We ran HSEsol on substitutional Zn on the Al site (Zn_Al) in YAl2N3 (#36) (25% Zn doping) and found that its theoretical largest spacing between adjacent energy levels near the Fermi level is 2.462 eV, its theoretical HOMO-LUMO gap is 0.344 eV, its total spin magnetic moment of the cell is 1 μB and its maximum site-projected spin moment is 0.298 μB.

We ran LDA on the silver chromium disulfide (11-20) surface (#160) (3.5 Å thick film) (remark: doubtful: it includes the strain energy of another functional's geometry) and found that its specific surface energy is 0.72 J m⁻².

When a neutral Al vacancy defect (Vac_Al) (site 1 of 3) in Na3LiAl4O8 (#5) (32-atom host supercell) is calculated with r²SCAN, the total spin magnetic moment of the cell is 3 μB and the maximum site-projected spin moment is 0.608 μB.

When the hexagonal niobium diboride (10-11) surface (8.3 Å thick film) is calculated with r²SCAN, the specific surface energy is 1.86 J m⁻².

When a (001) slab of indium (t ≈ 9 Å, outermost In atoms replaced with Al) is calculated with r²SCAN (remark: doubtful), the D(E) averaged from about 0.2 eV below to about 0.2 eV above E_F is 0.347 states/eV per atom.

We ran GGA-PBE on HfTaSi (#69) and found that its atomic volume is 17.3 Å³/atom.

When the B1 aluminum nitride (001) surface (8.1 Å thick film) is calculated with revPBE (remark: doubtful: it includes the strain energy of another functional's geometry), the specific surface energy is 1.08 J m⁻².

We ran GGA-PBEsol on Sn6MgZnO8 (P1) and found that its average distance from Mg to its 4 nearest neighbors is 2.004 Å.